Formula  Case  Method  Remark  Result
gaseous SiMe2(OCH2CF3)  name: dimethyl(2,2,2-trifluoroethoxo)silicon  ωB97M-V//ωB97X-D3(BJ)  not checked against measurements  first adiabatic ionization energy (cation relaxes to a rearranged structure) 5.79 eV
zinc blende Zn0.67Mg0.33O with uncompensated vacancies on 6.25% of the O sites  stress-free, one quasi-random Zn32Mg16O45 cell  r2SCAN+rVV10  -  volume per cation site 22.77 Å3